Compound & Case & Method & Remark & Defect-induced shift in the Si 2p binding energy of the same atom [eV] & Contribution of initial-state effects to the silicon 2p XPS shift compared with the same atom without the defect [eV] & Final-state (screening) contribution to the Si 2p binding energy shift relative to the same atom in the defect-free structure [eV] \\
\hline
HfO$_2$/SiO$_2$ gate stack on Si(001) & Si atom (bonded to 1 O at 1.62 Å and 3 Si at 2.33 to 2.35 Å; bonded to the added O; 2.8 Å into the Si from the Si/SiO2 interface at the channel's upper face) at interstitial O (charge 0; 3.5 Å into the Si from the Si/SiO2 interface at the channel's upper face) in a stack & PBEsol ΔSCF on HSE06 geometries & atoms' shifts narrowly missed their lab check; one small model of the interface; the frozen core made Si's shifts 12% too large in test molecules & 0.52 & 0.22 & 0.30 \\